HfZrTiTe3S3 in P1 was studied in rVV10, where its volume per atom equals 27 Å3/atom.